F3GeK (space group R-3m, no. 166)
functional: r²SCAN+rVV10
density: 3.16 g/cm³
cohesive energy: 4.15 eV/atom

CaGdI5 (space group P1, no. 1)
functional: r2SCAN
density: 3.39 g/cm³
energy above competing phases: 135 meV/atom
cohesive energy: 3.36 eV/atom

Cu2FeGeTe4 (space group I-42m)
functional: r2SCAN
density: 5.89 g/cm³
energy above competing phases: 26 meV/atom
cohesive energy: 3.28 eV/atom
states at Fermi level: 0.03 per eV per atom

EuLuAgTe3 (space group Cmcm)
functional: r²SCAN+rVV10
density: 7.77 g/cm³
energy above competing phases: 4 meV/atom
cohesive energy: 4.27 eV/atom

B2OsPtSr (space group Fdd2, no. 43)
functional: PBE
density: 10.37 g/cm³
energy above competing phases: 39 meV/atom
cohesive energy: 6.07 eV/atom
states at Fermi level: 0.18 per eV per atom

layered perovskite SRO214 (space group I4/mmm, no. 139)
functional: r2SCAN
density: 5.88 g/cm³
energy above competing phases: -10 meV/atom
cohesive energy: 5.39 eV/atom
states at Fermi level: 0.22 per eV per atom
lab value: density = 5.911 g/cm³ (K2NiF4 type)

LiBeN (space group P63/mmc)
functional: PBE
density: 2.11 g/cm³
cohesive energy: 4.37 eV/atom

CaCdSi (space group P-62m, no. 189)
functional: r²SCAN+rVV10
density: 4.54 g/cm³
energy above competing phases: -19 meV/atom
cohesive energy: 3.24 eV/atom
states at Fermi level: 0.027 per eV per atom